Calculated properties

C10H6Br6N2O2 (P-1) by G0W0+BSE => RI at 589 nm (incl. excitons) 1.976
Al7N3As3Sb (Imm2) by LDA => electronic DOS in a window of about ±0.4 eV centered on the Fermi energy 0.127 states/eV per atom
Rb2SBr4 (I4/mmm), +4.5% shear strain between [100] and [001] by PBEsol+D3 (remark: doubtful) => electron band mass 0.60 m_0
Nb2MoCu (P4/mmm) by r2SCAN => mean atomic volume 15.9 A^3/atom
SrBiFeSnO6 (R3), fixed SrBiFeTiO6 cell by B1WC => largest single-site spin moment (m_max) 4.137 μB
Hf5MoCo4 (P4/mmm) by CHGNet 0.3.0 (machine-learned potential) => mean atomic volume 16.3 A^3/atom
VMo2TaSe8 (P3m1), ε_[11-20] = -0.75%, uniaxial by mBEEF => electronic DOS in a window of about ±0.4 eV centered on the Fermi energy 0.181 states/eV per atom, DOS spin polarization near EF 3.81 %, largest single-site spin moment (m_max) 1.309 μB
Pb5GeSe3S3 (P4/mmm) by r2SCAN => c13 14.64 GPa, c33 126.2 GPa, c44 16.42 GPa, Voigt-Reuss-Hill Poisson ratio ν_VRH 0.270, polycrystalline longitudinal sound velocity 3.567 km s⁻¹, transverse acoustic velocity vT in polycrystalline form 2.003 km s⁻¹
YbAu2 (P6/mmm) by HSE06 => electronic DOS in a window of about ±0.2 eV centered on the Fermi energy 0.232 states/eV per atom, mean Fermi velocity ⟨vF⟩ 11.60 10⁵ m/s
TlRhS2 (R3m) by HSE06 => calculated Eg (direct) 1.486 eV, mh* (harmonic average over directions) 0.806 m_0
Ti2NbSb (Ama2), (001)-plane biaxial strain: -2.25%, cell clamped out of plane by HSE06 => electronic DOS in a window of about ±0.2 eV centered on the Fermi energy 0.804 states/eV per atom
In6P3AsSb2 (P3m1), +2% axial strain along [0001] at fixed cross-section by PBEsol => strain energy per atom 3.597 meV atom⁻¹, stress along the uniaxial loading direction (positive for tension) 1.996 GPa
Ba4Au2BiP (Pmmm) by HSE06 => calculated Eg (direct) 0.678 eV
HgAl8 (I4/mmm) by r2SCAN (remark: doubtful) => electronic DOS in a window of about ±0.2 eV centered on the Fermi energy 0.297 states/eV per atom
SrMnGa3 (Pm-3m) by PBEsol => total magnetic moment per atom 0.00 μB per atom
AuSn (P21/m) by RPA@r2SCAN (remark: doubtful: it includes the strain energy of another functional's geometry) => formation energy -0.12 eV per atom; vs lab value: AuSn (hexagonal, P63/mmc): formation enthalpy -30.5 kJ/mol (298 K)
Ir2Co5Ni3 (P3m1) by PBEsol => total magnetic moment per atom 1.08 μB per atom
Nb6Mo5Al (Immm) by r2SCAN => formation energy -0.17 eV per atom
TlBiSTe (R3m) by ωB97X => calculated Eg (direct) 4.443 eV
Hf2TiPd2Ni2Bi4 (Pm), 8 GPa by r2SCAN => electronic DOS in a window of about ±0.4 eV centered on the Fermi energy 0.497 states/eV per atom
Nb2Se (P4/nmm) by HSE06+D3(BJ) => calculated energy band gap 0.00 eV
Nb2Co4AlGa (P4/mmm), P4/mmm configuration, 67% heteroatomic pairs by PBEsol => electronic DOS in a window of about ±0.4 eV centered on the Fermi energy 0.908 states/eV per atom, DOS spin polarization near EF 4.08 %, largest single-site spin moment (m_max) 0.699 μB, energy difference ΔE with respect to the P4/mmm arrangement having 100% dissimilar-atom pairs 137.0 meV atom⁻¹
LiSc2BiO6 (R3), R3 configuration, 25% heteroatomic pairs by r2SCAN+D3(BJ) => mean atomic volume 11.8 A^3/atom
MoIr (Pnma), -3% axial strain along [001] at fixed cross-section by r2SCAN => calculated energy band gap 0.00 eV; vs lab value: unstrained MoIr (Pmma): band gap 0 eV (a metal, no gap)
In2B2PSb3 (R3m) by PET-OMAD-S (machine-learned potential) (remark: without LO-TO splitting) => highest-frequency Γ mode without LO–TO splitting 726 cm⁻¹
DyPdAl2 (Cmcm) by PBEsol => electronic DOS in a window of about ±0.2 eV centered on the Fermi energy 2.192 states/eV per atom, DOS spin polarization near EF -73.67 %, largest single-site spin moment (m_max) 4.724 μB
Rh2Cd3 (P-3m1) by LAK => electronic DOS in a window of about ±0.2 eV centered on the Fermi energy 0.323 states/eV per atom
tetragonal CHN (I4mm) by SevenNet-0+D3(BJ) (machine-learned potential) => mean atomic volume 14.4 A^3/atom
Ti4W5 (P-3m1), +2% biaxial strain in the (10-10) plane by PBEsol => electronic DOS in a window of about ±0.2 eV centered on the Fermi energy 1.382 states/eV per atom, strain energy per atom 9.346 meV atom⁻¹, direction-averaged in-plane stress σip (positive for tension) 4.833 GPa
AgIrCu2Al2 (Fmm2) by HSE06 => calculated energy band gap 0.00 eV
Au6CuAl2 (C2/m) by r2SCAN => formation energy -0.20 eV per atom
MgLa2FeO6 (R-3) by BEEF-vdW => total magnetic moment per atom 0.20 μB per atom